Computed values

perovskite KTaO3, tantalum-site chromium (CrTa), 25% Cr substitution by mBEEF -> total spin moment per cell 1 μB, largest atomic spin magnetic moment 1.028 μB
LuInO3 in No. 62, indium-site tin (SnIn), 1/8 substitution by r2SCAN meta-GGA -> unit-cell parameter a 5.731 Å, b-axis length 8.191 Å, c-axis length 5.416 Å, avg. dopant–NN distance (6 neighbors) 2.110 Å, relative change in volume per atom 0.862 %
InAlAs2 in No. 156, (11-20) face, 4.1-Å-thick slab by DFT (PBEsol) -> computed Eg 1.86 eV
KGaPo2 in I4/mcm by r2SCAN meta-GGA -> electron band mass 0.25 m₀
ScIrCoB2 in No. 119, neutral scandium monovacancy (VSc), supercell size: 25 atoms, reference: pure elements by HSE06 hybrid DFT (remark: doubtful: it includes the strain energy of another functional's geometry) -> energy of formation 4.81 eV
SrTe3 in P-421m by r2SCAN meta-GGA -> hole conductivity effective mass (directional harmonic mean) 0.867 m₀, median optical excitation energy 2.824 eV
Ba2LuBiO6 in No. 225, neutral barium monovacancy (VBa), 30 atoms per supercell by DD-r2SCANH (remark: doubtful: the run may have ended in a false, metastable or unconverged electronic or spin state) -> computed largest gap near EF 2.726 eV, computed gap between the highest occupied and lowest unoccupied levels 0.000 eV, largest atomic spin magnetic moment 0.234 μB
Nb3Co2Cu in No. 123 by AM05 -> density of electronic states g(E) within roughly 0.4 eV on either side of the Fermi level 1.054 states/eV per atom
Ti4CuAl3 in No. 160 by r2SCAN meta-GGA -> unit-cell parameter a 2.867 Å, c-axis length 54.03 Å, calculated density 4.352 g cm⁻³, average nearest-neighbor distance ⟨dNN⟩ 2.759 Å, minimum interatomic distance 2.615 Å
Tl2ZnF4 in No. 139, (001) face, 6.9-Å-thick slab by HISS -> CBM depth below vacuum 1.72 eV
Hf5Sn3B4N4 in No. 8 by DFT (PBEsol) -> mean atomic volume 14.1 Å3/atom
MnFe2CoNi6 in No. 11 by r2SCAN meta-GGA -> average bond length from Fe to its 12 closest atoms 2.503 Å, average bond length from Co to its 12 closest atoms 2.491 Å
MgZrPd2 in No. 63 by HSE06 hybrid DFT -> density of electronic states g(E) within roughly 0.4 eV on either side of the Fermi level 0.522 states/eV per atom
Ti2Ta in No. 11 by r2SCAN meta-GGA -> density of electronic states g(E) within roughly 0.4 eV on either side of the Fermi level 1.315 states/eV per atom
ZrFeCo2 in No. 12, neutral cobalt antisite on the iron site (CoFe) (site 1 of 2), supercell size: 36 atoms, reference: pure elements by DFT (PBEsol) (remark: doubtful: it relaxed to a cell whose proportions differ from the given one's by over 8%) -> energy of formation 0.02 eV
NbPt2 in No. 71, niobium-site silver (AgNb), 1/9 substitution by DFT (PBEsol) -> density of electronic states g(E) within roughly 0.4 eV on either side of the Fermi level 0.606 states/eV per atom
thortveitite-type In2Si2O7, indium-site tungsten (WIn), 1/6 substitution by HSE06 hybrid DFT (remark: doubtful: two programs disagree under PBEsol) -> largest atomic spin magnetic moment 1.722 μB
Ca3Au2AgIn3 in P-62m, (10-10) surface, 13.7 Å film by r2SCAN+SOC (remark: doubtful) -> density of electronic states g(E) within roughly 0.2 eV on either side of the Fermi level 0.448 states/eV per atom
Fr6H2Br3F in No. 8 by DFT (PBEsol) -> mean atomic volume 39.8 Å3/atom
UPtSn in P-62m, (10-10) surface, 19.0 Å film by DFT (PBEsol) -> magnetic moment 0.88 μB per atom
NaFeP in No. 129 by DFT (PBEsol) -> bulk modulus 55 GPa
VCo5 in Cmmm by MACE-MPA-0 (machine-learned potential) -> E_form -0.07 eV per atom
MgY2HfO6 in No. 14, oxygen-site nitrogen (NO) (site 3 of 3), 1/24 substitution by r2SCAN0 -> computed gap between the highest occupied and lowest unoccupied levels 3.924 eV, total spin moment per cell 1 μB, largest atomic spin magnetic moment 0.740 μB
Au4C6Se3S3 in No. 1 by B3LYP (remark: doubtful: it includes the strain energy of another functional's geometry) -> Au2C3S3–Au2C3Se3 mixing energy (P-1 endmembers as reference) -1.887 meV/atom
GdNbO4 in No. 15, (010) face, 11.0-Å-thick slab by PET-OMat-S (machine-learned potential) -> surface energy σ 0.91 J m-2
ScAg2Zn in Cmcm by PET-OMat-S (machine-learned potential) -> mean atomic volume 18.3 Å3/atom
Ga6P3As2Sb in No. 25, neutral antimony antisite on the phosphorus site (SbP) (site 2 of 3), 24 atoms per supercell by r2SCAN meta-GGA -> average outward breathing displacement of the defect's nearest neighbours 0.180 Å, maximum host-atom displacement Δr_max 0.209 Å
Mg3RuRh2Sn3 in No. 189, (10-10) face, 13.0-Å-thick slab by DFT (PBEsol) -> density of electronic states g(E) within roughly 0.2 eV on either side of the Fermi level 0.553 states/eV per atom
TaWS3Se, sulfur-site chlorine (ClS) (site 1 of 3) in a sheet, 1/18 substitution by vdW-DF3-opt1 (remark: doubtful) -> work function φ 5.71 eV
La4BiAs2Te in No. 2 by r2SCAN meta-GGA -> mean atomic volume 32.5 Å3/atom
TiAgCuAl in No. 99, (110) face, 8.0-Å-thick slab by TM (remark: doubtful: it includes the strain energy of another functional's geometry) -> surface energy σ 1.88 J m-2
Mg3SSe2 in No. 71 by HISS -> computed Eg 3.41 eV